trigonal tellurium in P3221, uniaxial strain ∥ [0001]: +2.4% by r²SCAN → strain energy per atom 2.628 meV/atom, applied uniaxial stress (σ > 0 for tension) 0.999 GPa
Cs2SnBr3I3 in R3m, ε_biax = +2% in the (11-20) plane by PET-MAD-S 1.6 (machine-learned potential) → strain energy per atom 1.593 meV/atom, average in-plane normal stress (+ tensile, − compressive) 0.362 GPa
beta-silicon carbide, ε_biax = +2.25% in the (110) plane by r²SCAN → strain energy per atom 18.34 meV/atom, average in-plane normal stress (+ tensile, − compressive) 12.27 GPa
kesterite-type copper zinc germanium selenide, (100) plane strained biaxially by -4.5%, remaining dimensions unchanged by LDA (remark: doubtful) → strain energy per atom 48.85 meV/atom